DFT results

r2SCAN+rVV10 predicts that a sheet of WO2Cl2 [Cc] (2 layers) has a CBM depth below vacuum of 5.85 eV. optB88-vdW predicts that a (100)-cut slab of Fe10Si (about 10 Å thick, with Ru for the outermost Fe) has a workfunction of 4.15 eV. SevenNet-l3i5 (machine-learned potential) gives rhombohedral RbBiF6 (11-20) [R-3] (15.7 Å film) a γ_surf of 0.05 J/m2. LDA predicts that a (001)-cut slab of TiO2 (about 7 Å thick) has a CBM depth below vacuum of 4.49 eV. LDA predicts that trigonal CoCuSn2 (10-10) [P-3m1] (3.4 Å film) has a DOS near E_F (about ±0.2 eV) of 1.368 states/eV per atom, a spin polarization P close to the Fermi level of -59.57 % and a largest local magnetic moment (spin contribution) of 0.868 μB. r2SCAN gives tetragonal Zr4TaN4 (001) [I4/m] (4.6 Å film) a DOS near E_F (about ±0.2 eV) of 0.440 states/eV per atom. MACE-MPA-0 (machine-learned potential) gives tetragonal FeZn2 (001) [I41/amd] (16.3 Å film) a γ_surf of 1.59 J/m2. HSE06 predicts that a scandium substitutional on calcium (Sc_Ca) in trigonal Ca3AuSn3Ge2 [P31m] (1 in 9) has a DOS near E_F (about ±0.4 eV) of 0.334 states/eV per atom. HSE12s gives orthorhombic LaZn5Ga2 [Immm] a calculated energy band gap of 0.00 eV. PBEsol predicts that a neutral missing oxygen atom (v_O) (2-fold site) in a sheet of CuSO4 (24-atom cell) has a largest local magnetic moment (spin contribution) of 0.602 μB. PBEsol gives BaMg6Zn4 [P-6m2] a cell volume per atom of 21.4 Å³/atom. r2SCAN predicts that a cadmium substitutional on copper (Cd_Cu) in 2H-CuAlO2 (1 in 8) has a cell parameter a of 2.850 Å, a c of 11.53 Å, a mean dopant-site bond length (CN = 2) of 2.122 Å and a ΔV_atom/V_atom of 2.407 %. HSE06 predicts that hexagonal Ti5Sn3 [P63/mcm] has a DOS near E_F (about ±0.4 eV) of 0.510 states/eV per atom. PET-MAD-S 1.6 (machine-learned potential) predicts that monoclinic Mo2TaNb3Al2C6 [Pm] has a heat of formation of -0.27 eV per atom. PBEsol predicts that a neutral nitrogen self-interstitial (N_i) in monoclinic Y3Sc5N8 [Cm] (32-atom cell) has a DOS near E_F (about ±0.4 eV) of 0.109 states/eV per atom. PBEsol gives orthorhombic TiMo11 [Cmmm] a bulk modulus of 265 GPa. LDA gives cubic Mo4GaS8 [F-43m] a largest local magnetic moment (spin contribution) of 0.000 μB. r2SCAN gives a (010) film of Zr3Pt3ZnAl2 (about 12 Å thick ({10-10} on the underlying hexagonal axes)) a DOS near E_F (about ±0.2 eV) of 0.635 states/eV per atom. r2SCAN predicts that monoclinic ordered Mg0.5Cd0.5S (010) [Cm] (10.2 Å film) has an ionization energy of 6.45 eV. PBEsol predicts that La3YSb4 [Cmmm] has a DOS near E_F (about ±0.4 eV) of 0.199 states/eV per atom. r2SCAN predicts that monoclinic TaNb3As4Se4 [C2] has a heat of formation of -0.69 eV per atom. PBEsol predicts that rhombohedral Co3GaIn3 [R-3m] has a cell volume per atom of 15.5 Å³/atom. r2SCAN predicts that a neutral Al vacancy (6-fold site) in Sr5Al5Sn [P-6m2] (44-atom cell, from the pure elements) has a defect formation enthalpy ΔH_f of 1.63 eV. rev-vdW-DF2 predicts that a 2D sheet of monoclinic CoCrS2Br2 [P21/m] (2 layers) has an ionization energy of 5.84 eV.